HISS+SOC predicts that the (110) surface of TaRh2Ga (space group P4/mmm) (4.1 Å film) has a theoretical E_g of 0.00 eV. PBEsol gives the high-pressure uranium trioxide (100) surface (d_slab = 13.0 Å) a theoretical E_g of 1.72 eV. When bulk UO3 (phase not stated) is measured, the band gap is 2.3 eV. HSE06 predicts that the Sr3In4Ge2 (110) surface (space group C2/m, no. 12) (d_slab = 12.9 Å) has a theoretical E_g of 0.00 eV. HSE06+D3 predicts that MoSTe (space group Pmmn) has a theoretical E_g of 1.27 eV. LDA predicts that the CdHg2Zn2Te5 (010) surface (space group R3m, no. 160) (d_slab = 8.9 Å) has a theoretical E_g of 1.03 eV. HSE06 gives a (110) film of Sc3Pd2Zn (about 9 Å thick, with Cu for the outermost Pd) a theoretical E_g of 0.00 eV. mBEEF gives the BaWN3 (010) surface (space group C2/m, no. 12) (d_slab = 7.7 Å) a theoretical E_g of 1.21 eV. r2SCAN+D3(BJ)-ATM gives WMo3Se4Te4 (space group Cm, no. 8) a theoretical E_g of 0.90 eV. PBEsol gives Ti2TaNbN4 (space group I4/mmm) a theoretical E_g of 0.00 eV. B1WC predicts that MgCdPbHgSe4 (space group I-4) has a theoretical E_g of 1.75 eV. LDA (VWN) predicts that a 2D form of CaBi2O4 (space group R-3m, no. 166) (1-layer-thick film) has a theoretical E_g of 2.97 eV. HSE06 gives the ZrTi2Nb2N5 (110) surface (space group I4mm, no. 107) (d_slab = 8.7 Å) a theoretical E_g of 0.00 eV.